Calculated properties

[r2SCAN meta-GGA] ZnRh2NiC (P4/mmm): interband ε2 (3 eV) = 13, interband ε2 (5 eV) = 9.9
[r2SCAN+rVV10] Rb2TlSb2 (C2/m): interband ε2 (0.5 eV) = 8.4, interband ε2 (0.75 eV) = 6.7, interband ε2 (1 eV) = 6.2, interband ε2 (1.25 eV) = 8.6, interband ε2 (1.5 eV) = 7.4, interband ε2 (2 eV) = 5.8
[r2SCAN meta-GGA] AuNiZr (I4mm): interband ε2 (0.5 eV) = 0.28, interband ε2 (0.75 eV) = 6.9, interband ε2 (1 eV) = 23, interband ε2 (1.25 eV) = 13, interband ε2 (1.5 eV) = 8.3, interband ε2 (2 eV) = 20
[r2SCAN meta-GGA] AlGa6Mg3 (Immm): interband ε2 (3 eV) = 13, interband ε2 (5 eV) = 2.3
[r2SCAN meta-GGA] Sc2HfIr9 (P4/mmm): interband ε2 (3 eV) = 19, interband ε2 (5 eV) = 14
[r2SCAN meta-GGA] PdNi7 (P-6m2): interband ε2 (0.5 eV) = 49, interband ε2 (0.75 eV) = 31, interband ε2 (1 eV) = 36, interband ε2 (1.25 eV) = 42, interband ε2 (1.5 eV) = 34, interband ε2 (2 eV) = 20
[r2SCAN meta-GGA] Li2MgPd4Al (R-3m): interband ε2 (0.5 eV) = 86, interband ε2 (0.75 eV) = 49, interband ε2 (1 eV) = 30, interband ε2 (1.25 eV) = 20, interband ε2 (1.5 eV) = 14, interband ε2 (2 eV) = 13
[r2SCAN meta-GGA] Ga2HfSc (Amm2): interband ε2 (3 eV) = 11, interband ε2 (5 eV) = 11